At the r²SCAN level, FeNiP (P-62m) (remark: the crystal is unstable) shows an exothermicity of reaction with solid S of 1.02 eV per S atom.